{"compound": "amorphous SiO2 slab bearing 4.1 OH per square nanometer of surface", "system": "gain peak (mostly the antisymmetric Si-O stretch of O bonded to two Si) in the infrared difference spectrum (after less before, reacting groups only, field normal to the surface, 20 cm-1 line width) of the step O-H* + SiMe3(OEt) → O-SiMe2(OEt)* + CH4, cell area 1.5 nm²", "method": "r2SCAN+rVV10", "remark": "not checked against measurements; one small patch, and a learned potential made the glass; the product may have lower forms", "IR intensity gained per cell (single-line equivalent at equal height) [km/mol]": 300}